A thulium monovacancy (VTm) in cubic Ba2TmNbO6 (Fm-3m, No. 225) (growth conditions giving the lowest defect formation energy) was studied in r2SCAN with HSE06 band edges, where its ΔHf (EF = E_VBM + Eg/2) equals 0.94 eV. A neutral In vacancy in BaAg5In (Pnma) (In-rich) was studied in r2SCAN (remark: ends as Ag on In's site beside a vacancy of Ag), where its E_f (unrelaxed) equals 1.67 eV and its change in total magnetic moment equals 0.0 μB. Within r2SCAN, the (112) face of tetragonal AlAsO4 (aluminum arsenate) (I-4, No. 82) (terminated by half a plane of O over 2 O and AlAs, from the bulk band edges) is found to have an E_vac − E_CBM of 4.60 eV. monoclinic Ba3Zn6Si4TeO20(110) (C2/m, No. 12) (terminated by O (out of ZnO) over Te, O, ZnO and O, from the bulk band edges) was studied in HSE06, where its valence band maximum below the vacuum level equals 6.67 eV. Substitutional tellurium next to carbon at an interstitial site (Te_Si–C_i) in Si (silicon) was studied in HSE06, where its binding energy Eb for EF at the VBM (positive = bound) equals 0.54 eV. stillwellite-type strontium borophosphate(21-30) (terminated by O (out of SrPO) over O, SrP (out of Sr2BP2O2), O (out of 3 O), O (out of BO2), O (out of SrPO), O, SrBP (out of Sr2BP2O2), BO2 (out of BO3), O, 3 O, O, BO (out of BO2) and SrPO, from the bulk band edges) was studied in r2SCAN, where its E_vac − E_CBM equals 0.99 eV. Within r2SCAN+U, β-manganese tetraborate(110) (terminated by B over O, from the bulk band edges) is found to have a valence band maximum below the vacuum level of 6.02 eV. A niobium monovacancy (VNb) in monoclinic NbS4 (C2/c, No. 15) (growth conditions giving the lowest defect formation energy) was studied in r2SCAN+rVV10 with HSE06 band edges (remark: further charges may be stable; From another starting structure this defect rearranged the whole cell, so a lower form exists, its energies are upper limits, and its levels may be wrong), where its ΔHf (EF = E_VBM + Eg/2) equals 1.20 eV.